formula; space group; case; method; remark; μ_e in the photodiode [cm²/Vs]; μ_h (photodiode) [cm²/Vs]
orthorhombic LiGaO2; P212121; wavelength: 193, thickness: 1200, diameter: 40, bias: 3, gap: HSE06, bands: semilocal; AMSET (on r²SCAN's bands); -; 139.4; 13.1
monoclinic BaSrBiInO6; P21; wavelength: 580, thickness: 500, diameter: 5, bias: 0, gap: HSE06, bands: semilocal, shift: -0.62; AMSET (on r²SCAN's bands); with an input set by hand; 46.1; 4.0
orthorhombic Y4In2O9; Cmc21; wavelength: 213, thickness: 1200, diameter: 40, bias: 3, gap: HSE06, bands: semilocal; AMSET (on r²SCAN's bands); -; 78.9; 3.2
cubic GaAs; -; wavelength: 850, thickness: 600, diameter: 5, bias: 1.2, gap: G0W0, bands: hse06; AMSET (on HSE06's bands); -; 6012.0; 349.8
orthorhombic Zn4Ga5Al3O16; Pmma; -; AMSET (on r²SCAN's bands); -; 209.7; 11.2
tetragonal TlGaAl2As4; I-42m; wavelength: 630, thickness: 600, diameter: 10, bias: 0.5, gap: HSE06, bands: semilocal; AMSET (on r²SCAN's bands); -; 1462.0; 235.1
tetragonal ZnBeO2; P41212; wavelength: 193, thickness: 1200, diameter: 40, bias: 3, gap: HSE06, bands: semilocal; AMSET (on r²SCAN's bands); -; 151.1; 10.6
orthorhombic GaZr2SbO8; Immm; wavelength: 193, thickness: 1200, diameter: 40, bias: 3, gap: HSE06, bands: semilocal; AMSET (on r²SCAN's bands); -; 131.0; 16.0
CaScGaO4; Pnma; wavelength: 193, thickness: 2000, diameter: 80, bias: 5, gap: HSE06, bands: semilocal; AMSET (on r²SCAN's bands); -; 24.3; 8.7
monoclinic InGaSe3; Cc; wavelength: 470, thickness: 400, diameter: 20, bias: 0.8, gap: HSE06, bands: semilocal; AMSET (on r²SCAN's bands); -; 203.3; 10.1
tetragonal Al2CTe; I-42d; wavelength: 405, thickness: 400, diameter: 20, bias: 0.8, gap: HSE06, bands: semilocal; AMSET (on r²SCAN's bands); -; 412.1; 61.8
orthorhombic HfSnO4; Pmmm; -; AMSET (on r²SCAN's bands); -; 149.4; 12.4
KSiB3; R-3m; wavelength: 355, thickness: 2000, diameter: 50, bias: 3, gap: HSE06, bands: semilocal; AMSET (on r²SCAN's bands); -; 245.1; 149.5
tetragonal ordered Ba0.8Sr0.2O; I4/m; wavelength: 248, thickness: 2000, diameter: 80, bias: 5, gap: HSE06, bands: semilocal; AMSET (on r²SCAN's bands); -; 25.9; 6.5
chalcopyrite MgGeSb2; -; wavelength: 850, thickness: 1000, diameter: 20, bias: 1, gap: HSE06, bands: hse06; AMSET (on HSE06's bands); -; 3048.6; 833.2
SnSiO4; I41/amd; wavelength: 248, thickness: 2000, diameter: 80, bias: 5, gap: HSE06, bands: semilocal; AMSET (on r²SCAN's bands); -; 138.3; 7.4